Computed values

Q: What does PBEsol on r2SCAN+rVV10 geometries give for a free-standing (101) film of 6 cation layers cut from tetragonal (P42/nmc) ZrO2 (indexed on a 3.6 × 3.6 × 5.2 Å cell, bare, doped with 2 Ga for Zr and 1 O vacancy per 45 Å² cell, dopants in the second cation layer) (remark: the same calculation in r2SCAN+rVV10 missed its lab check; the doped film is only metastable with the dopants in the middle)?
A: The E(Ga at site) − E(Ga at mid-film), negative if favorable is -0.330 eV per Ga.

Task: estimate the one-shot HSE06 on r2SCAN+rVV10 orbitals and geometries result for a freestanding AlN thin film with (0001) orientation and 7 cation layers derived from the wurtzite structure (P63mc) (2×2 supercell, 3 × (OH⁻ on the +P face, H⁺ on the −P face), 1 Ga_Al per 33 Å² cell in the outermost −P cation layer) (remark: the same calculation in r2SCAN+rVV10 missed its lab check).
Answer: E(Ga at site) − E(Ga at mid-film), negative if favorable -0.076 eV per Ga